formula  symmetry  system  theory  r2SCAN work of adhesion to Ru(0001) [J/m2]  wetting ratio W$_{ad}$/2γ with Ru(0001) (r²SCAN)  interface energy γ$_{int}$ with the (0001) face of ruthenium from r²SCAN [J/m2]
Sc$_2$Ni$_6$B  Fm$\bar{3}$m, #225  partner: Ru(0001)  r²SCAN  4.06  0.72  0.51